Calculated properties

Within SCAN, yttrium disilicide in #63 (remark: doubtful: it includes the strain energy of another functional's geometry) is found to have a formation energy per atom of -0.50 eV per atom.
In2B2N3P in #44 was studied in PET-OMat-S (machine-learned potential), where its V/N equals 13.0 Å3/atom.
Within r2SCAN, Sc4RhCo2Hg in #166 ((0001) biaxial strain, ε_∥ = +2.4%, ε_⊥ = 0) is found to have a calculated bandgap of 0.00 eV.
Within r2SCAN, Mn4Cu3Al in #71 (under 3 GPa) is found to have an electronic density of states near the Fermi level (within about 0.2 eV) of 0.706 states/eV per atom.
KWOsO6 in #149 was studied in PET-OMat-S (machine-learned potential), where its elastic stiffness c44 equals 13.52 GPa, its isotropic Poisson ratio (VRH) equals 0.280, its isotropic aggregate V_P equals 3.640 km s⁻¹, its S-wave velocity of the polycrystalline material equals 2.014 km s⁻¹ and its Debye temperature from elastic wave velocities equals 263.8 K.
Within PBEsol+DMFT, Ta2FeSi2 in #127 (under 4 GPa) is found to have a largest screened d-shell local moment in the paramagnetic phase of 0.067 μB, a largest instantaneous d-shell magnetic moment of 1.683 μB and a quasi-particle mass in units of the bare band mass of 1.100.
A 2D form of Pb2SeTe was studied in rev-vdW-DF2, where its calculated bandgap equals 0.89 eV.
Mn4OsGe in #65 was studied in MACE-MPA-0 (machine-learned potential), where its formation energy per atom equals -0.02 eV per atom.